DFT results

| Formula | Symmetry | Functional | Cell volume per atom [Å3/atom] |
|---|---|---|---|
| Zn5Sn2Si3N10 | I-4 | r2SCAN+rVV10 | 11.4 |
| RuC (ruthenium carbide) | F-43m | HSE06 | 11.4 |
| Cu16Zn7InSn8PTe7Se24 | Cm | HSEsol | 23.9 |
| InRh(BO3)2 | R-3 | r2SCAN | 9.8 |
| NbRh4Ga3 intermetallic | P2_1/m | r2SCAN | 14.2 |
| Ni2Cu4Sn5 | C2/c | LDA | 16.3 |
| LiRuGaSn intermetallic | F-43m | r2SCAN+rVV10 | 15.2 |
| Er5Os3Ag2 | P4/mmm | r2SCAN | 20.5 |
| GdFeIn12Se21 (gadolinium iron indium selenide) | P1 | r2SCAN+rVV10 | 26.3 |
| Al3BN4 | Cm | r2SCAN+rVV10 | 9.2 |
| Eu3Zn2Sb4 (europium zinc antimonide) | C2/m | r2SCAN+rVV10 | 27.6 |
| SrNdScGeO6 | Pc | r2SCAN | 12.0 |
| LaGaSe3 | Pnma | r2SCAN | 23.5 |
| CrN2 (chromium nitride) | P6_3/mmc | r2SCAN | 7.8 |
| CsBiO2 (cesium bismuth oxide) | Pbcm | r2SCAN | 25.7 |
| KNa3GeNb2TeO12 | R3 | r2SCAN | 13.0 |